First-principles data

| compound | symmetry | system | functional | remark | result | observed |
|---|---|---|---|---|---|---|
| GeSb2Se2Te2 | I-4m2, #119 | - | PET-MAD-S 1.6 (machine-learned potential) | without LO-TO splitting | top optical phonon 135 cm-1 | - |
| Eu2SnBi3 | P63/mmc, #194 | - | PBE+U | - | net moment 2.40 μB/atom | - |
| ordered Ga0.5Al0.5As | Cc, #9 | - | PBEsol | - | density 4.452 g/cm³; mean distance to the nearest neighbour 2.458 Å; lattice constant a 8.019 Å; lattice constant b 13.89 Å; lattice constant c 7.723 Å; β of the conventional cell 121.2 ° | - |
| CdHgSnSe4 | I-4 | - | GLLB-SC | - | hole mass (harmonic mean over directions) 0.211 m_e | - |
| GaAlP2 | P3m1 | - | PBEsol | - | volume 20.3 Å³/atom | - |
| ordered Ge0.5Sn0.5O2 | Cmmm, #65 | - | SevenNet-l3i5 (machine-learned potential) | - | volume 11.2 Å³/atom | - |
| CaFe2S4 | I41/amd, #141 | - | PET-OMat-S (machine-learned potential) | - | volume 18.2 Å³/atom | - |
| Mg3Hg3S4Se2 | Cm, #8 | - | PBEsol | - | hole mass (harmonic mean over directions) 0.476 m_e | - |
| MnAlO3 | P-1 | - | PBE | - | lattice constant a 4.818 Å; lattice constant b 4.951 Å; lattice constant c 5.196 Å; density 4.457 g/cm³; mean distance to the nearest neighbour 1.876 Å | - |
| SnO | Pmn21, #31 | (010) biaxial strain, ε = -2% | LDA | - | mean electron mass 0.28 m_e | - |
| YGaO3 | R32 | - | PBE | - | density 5.532 g/cm³; mean distance to the nearest neighbour 2.088 Å; lattice constant a 5.450 Å; lattice constant c 14.46 Å; mean distance from the Ga site to its 6 nearest neighbours 2.077 Å | - |
| Rb2PbSeSO6 | R-3m | - | r2SCAN | - | mean electron mass 0.49 m_e | - |
| HS | F-43m, #216 | - | r2SCAN | - | calculated band gap 0.00 eV | - |
| ordered Cd0.5Zn0.5Ge2O5 | Amm2, #38 | (001) biaxial strain, ε = -0.8% | PET-OMAD-S+D3(BJ) (machine-learned potential) | doubtful: it relaxed to a cell whose proportions differ from the given one's by over 8% | volume 11.1 Å³/atom | - |
| TiRuV4W2O20 | Pm, #6 | -1.2% strain applied along the [001] axis | PBE | - | lattice constant a 6.870 Å; lattice constant b 5.517 Å; lattice constant c 11.68 Å; density 3.905 g/cm³; mean distance to the nearest neighbour 1.754 Å; shortest distance from O to its first shell of neighbours 1.677 Å | - |
| Ru2GeO | P-6m2, #187 | - | MACE-MPA-0 (machine-learned potential) | without LO-TO splitting | top optical phonon 378 cm-1 | - |
| Mn3SnAs | R-3m, #166 | - | HSEsol | not the ground state | largest spin moment on one atom 3.701 μB | - |
| ordered In0.75Al0.25P0.75Sb0.25 | Amm2, #38 | - | PBEsol | doubtful: it includes the strain energy of another functional's geometry | energy of formation -0.21 eV/atom | - |
| VCo2Pb | Fm-3m, #225 | - | WC | - | density of states within about 0.2 eV of the Fermi level 1.048 states/eV per atom; mean Fermi velocity 1.449 10⁵ m/s; spin polarisation near the Fermi level 79.09 %; largest spin moment on one atom 0.973 μB | - |
| Sc2GaN3 | C2/m, #12 | - | PBE | - | density 5.076 g/cm³; mean distance to the nearest neighbour 2.189 Å; lattice constant a 16.18 Å; lattice constant b 3.142 Å; lattice constant c 5.456 Å; β of the conventional cell 108.0 ° | - |
| Ba8As4OH2 | I4/mmm, #139 | - | HSE06+D3(BJ) | - | calculated smallest direct gap 1.201 eV | - |
| InSb | Cmcm, #63 | - | HSE06 | - | calculated band gap 0.00 eV | InSb (cubic, F-43m): band gap 0.18 eV (300 K) |
| thiospinel CuTi2S4 | Fd-3m, #227 | (001) biaxial strain, ε = +1% | MACE-MPA-0 (machine-learned potential) | - | energy relative to the unstrained cell 1.217 meV/atom; mean in-plane stress, positive in tension 1.102 GPa | - |
| CoSe | P63/mmc, #194 | external pressure of 3 GPa | PBEsol | - | lattice constant a 3.529 Å; lattice constant c 5.074 Å; density 8.370 g/cm³; mean distance to the nearest neighbour 2.400 Å | CoSe (B8_1, P63/mmc) at ambient pressure: a = 3.613, c = 5.3 Å; CoSe (hexagonal, P63/mmc) at ambient pressure: density 7.65 g/cm³ (298 K) |
| AgInAu2Sn | P3m1 | at 2 GPa | r2SCAN | - | density of states within about 0.2 eV of the Fermi level 0.309 states/eV per atom | - |
| SrLaMn3O7 | P21, #4 | - | PBE+U | - | net moment 0.33 μB/atom | - |
| WReTe4 | P-6m2, #187 | external pressure of 4 GPa | LDA | - | density of states within about 0.2 eV of the Fermi level 0.579 states/eV per atom | - |
| Pb2SnTiO6 | Pmm2, #25 | - | MACE-MPA-0 (machine-learned potential) | - | volume 14.8 Å³/atom | - |
| OsSnSe | Pmn21, #31 | - | PBE | - | mean electron mass 0.72 m_e | - |
| ordered SnS0.5Se0.5 | Pmm2, #25 | (001) biaxial strain, ε = -1% | PBE | - | calculated band gap 0.00 eV | - |
| ordered AlSb0.75P0.25 | P-43m, #215 | in the unit cell of Al4As3P | B3LYP | - | calculated smallest direct gap 1.792 eV | - |
| Si2CGe | P3m1, #156 | - | PBEsol | - | volume 15.1 Å³/atom | - |